DFT results

With DFT (PBEsol), we obtain for monoclinic AgCu (space group P21/m, #11) a polycrystalline shear wave velocity of 1.661 km s⁻¹ and a Debye temperature from elastic wave velocities of 232.0 K.
Calculations on Mg2GeO4 (space group C2/m) with DFT (PBEsol) yield a polycrystalline shear wave velocity of 3.966 km s⁻¹ and a Debye temperature from elastic wave velocities of 613.2 K. Experiment gives Mg2GeO4 (olivine structure, Pnma) a transverse speed of sound of 4.16 km/s (polycrystal, bulk density 4.038 g/cm3).
With DFT (PBEsol), we obtain for orthorhombic AlGa2N2P (space group Imm2, #44) a polycrystalline shear wave velocity of 4.158 km s⁻¹ and a Debye temperature from elastic wave velocities of 575.5 K.
With r2SCAN meta-GGA, we obtain for monoclinic NbLaSr2O6 (space group C2/m, #12) a polycrystalline shear wave velocity of 2.934 km s⁻¹ and a Debye temperature from elastic wave velocities of 396.0 K.
Calculations on orthorhombic TiZrRb4P4 (space group I222, #23) with DFT (PBEsol) yield a polycrystalline shear wave velocity of 1.679 km s⁻¹ and a Debye temperature from elastic wave velocities of 176.3 K.
Calculations on monoclinic Ag2LiRbSe2 (space group C2/m, #12) with DFT (PBEsol) yield a polycrystalline shear wave velocity of 1.266 km s⁻¹ and a Debye temperature from elastic wave velocities of 134.2 K.
Calculations on monoclinic AlZn2AgSc4 (space group C2/m, #12) (ordered, space group C2/m) with PET-MAD-S 1.6 (machine-learned potential) yield a polycrystalline shear wave velocity of 2.982 km s⁻¹ and a Debye temperature from elastic wave velocities of 368.4 K.
With PET-OMat-S (machine-learned potential), we obtain for tetragonal HgCdSSe (space group I-4m2, #119) a polycrystalline shear wave velocity of 1.588 km s⁻¹ and a Debye temperature from elastic wave velocities of 174.2 K.